At the DFT (PBEsol) level, Hf<sub>2</sub>Nb<sub>2</sub>VC<sub>5</sub> (space group R-3m) shows a near-Fermi-level density of states (DOS, window half-width ≈ 0.4 eV) of 0.319 states/eV per atom.

According to DFT (PBEsol), iron incorporated on the indium sublattice (4-fold site) in In<sub>3</sub>S<sub>4</sub> (space group I4<sub>1</sub>/amd) (site fraction 1/12) has a near-Fermi-level density of states (DOS, window half-width ≈ 0.4 eV) of 0.305 states/eV per atom, an electron spin polarization in an energy window around E<sub>F</sub> of -36.00 %, a net magnetic moment of the simulation cell (spin only) of 2.575 μ_B and a largest on-site spin moment of 2.683 μ_B.